Calculated properties

crystal & space group & functional & single-crystal elastic constant C44 [GPa] & VRH Poisson's ratio & v_L (polycrystal) [km/s] & v_t (polycrystal) [km/s] & Debye characteristic temperature from elastic data [K] \\
\hline
MgPd4Pt4 & I4/mmm & EAM (force field) & 73.42 & 0.381 & 4.135 & 1.813 & 246.0 \\
AgCa3Ga3Sn2 & P-62m & MACE-MPA-0 (machine-learned potential) & 25.79 & 0.289 & 3.656 & 1.990 & 228.4 \\